Formula  Symmetry  System  Method  Remark  Result
Si2N2O  #36  Al_Si–V_N center  r2SCAN  Al_Si–v_N can rearrange into a lower defect  metastable (+1/0) donor level above the valence band -0.02 eV
HfZrO4  #7  Sr_Hf–Ta_Hf center, compositionally ordered alloy  r2SCAN  the host may rearrange around Sr_Hf–Ta_Hf(+1)  metastable (+1/0) donor level above the valence band 0.26 eV
hexagonal La2O3  #164  N_O–Si_La center  PBE0  -  metastable (0/−1) acceptor level above the valence band 5.17 eV; metastable (−1/−2) double acceptor level above the valence band 5.11 eV
beta-Ga2O3  #12  V_Ga–H_i center  HSE06  the host may rearrange around v_Ga–H_i(+1); v_Ga–H_i can rearrange into a lower defect  metastable (+1/0) donor level above the valence band 1.96 eV; metastable (+1/0) donor level below the conduction band 2.22 eV
HfSiO4  I41/amd  Y on Hf's site next to interstitial H  r2SCAN  -  metastable (0/−1) acceptor level above the valence band 5.48 eV; metastable (−1/−2) double acceptor level above the valence band 2.97 eV
monoclinic HfO2  -  Sc_Hf–Sc_Hf center  r2SCAN  -  metastable (0/−1) acceptor level above the valence band 0.52 eV; metastable (−1/−2) double acceptor level above the valence band 0.31 eV
wurtzite GaN  -  Be_Ga–Mg_Ga center  HSE06  the host may rearrange around Be_Ga–Mg_Ga(+1)  metastable (+1/0) donor level above the valence band 0.45 eV; metastable (+1/0) donor level below the conduction band 2.75 eV
alpha-quartz SiO2  P3221  Mg on Si's site next to interstitial H  r2SCAN  Mg_Si–H_i(-3) is lower with its parts further apart; the host may rearrange around Mg_Si–H_i(-3); Mg_Si–H_i(-3) may not be converged  metastable (−2/−3) triple acceptor level above the valence band 5.43 eV
monoclinic ZrO2  -  Cl_O–V_O center  HSE06  Cl_O–v_O(+5) may not be converged  metastable (+5/+4) transition level above the valence band 0.45 eV; metastable (+5/+4) transition level below the conduction band 4.76 eV
InGaZnO4  #10  N_O–V_In center, compositionally ordered alloy  HSE06  -  metastable (0/−1) acceptor level above the valence band 2.74 eV; metastable (0/−1) acceptor level below the conduction band 0.25 eV; metastable (−1/−2) double acceptor level above the valence band 2.84 eV; metastable (−1/−2) double acceptor level below the conduction band 0.14 eV; metastable (−2/−3) triple acceptor level above the valence band 2.00 eV; metastable (−2/−3) triple acceptor level below the conduction band 0.98 eV
h-BN  P63/mmc  Al on B's site  HSE06  some electrons of Al_B(-2) may be the host's own  metastable (−1/−2) double acceptor level above the valence band 5.15 eV; metastable (−1/−2) double acceptor level below the conduction band 0.40 eV
4H-SiC  P63mc  Si on C's site next to interstitial N  r2SCAN  Si_C–N_i can rearrange into a lower defect  metastable (+2/+1) double donor level above the valence band 0.62 eV